Calculated properties

According to r2SCAN+rVV10, a surface Hf atom (bonded to 4 O and 2 F, and to N of the adsorbate; 0.9 Å below the adsorbate-free surface's top heavy atom) beside intact adsorbed SiMe3(NMe2) on fluorinated monoclinic HfO2(001), with 7.6 bridging F per nm² (coverage 0.95 per nm²) (remark: one of several forms of this termination; the surface is metastable, as it has a lower form) has a min. Hf-O bond distance of 1.93 Å, a longest Hf–O bond length of 2.33 Å, a min. Hf-F bond distance of 2.10 Å, a longest Hf–F bond length of 2.15 Å and a substrate–adsorbate bond distance d(Hf–N) of 2.49 Å.